r2SCAN+U predicts that Ni2Co(PO4)2 (P21) (at 600 K) has an a-axis κ_ph within one 100 nm crystallite of 2.2 W/(m K), a κ_L ∥ b (within one 100 nm grain) of 3.2 W/(m K) and a phonon thermal conductivity in the c direction inside one 100 nm grain of 2.3 W/(m K).
r2SCAN+rVV10 predicts that triclinic niobium trisulfide (at 600 K) has an a-axis κ_ph within one 100 nm crystallite of 4.7 W/(m K), a κ_L ∥ b (within one 100 nm grain) of 6.6 W/(m K) and a phonon thermal conductivity in the c direction inside one 100 nm grain of 0.54 W/(m K).
r²SCAN predicts that orthorhombic DyMoB4 (Pbam, No. 55) (at 600 K) has an a-axis κ_ph within one 100 nm crystallite of 6.8 W/(m K), a κ_L ∥ b (within one 100 nm grain) of 6.1 W/(m K) and a phonon thermal conductivity in the c direction inside one 100 nm grain of 7.0 W/(m K).
r²SCAN gives tetragonal Zr2Pt2AlSb (I-42d, No. 122) (at 600 K) an a-axis κ_ph within one 100 nm crystallite of 3.8 W/(m K), a κ_L ∥ b (within one 100 nm grain) of 3.8 W/(m K) and a phonon thermal conductivity in the c direction inside one 100 nm grain of 3.7 W/(m K).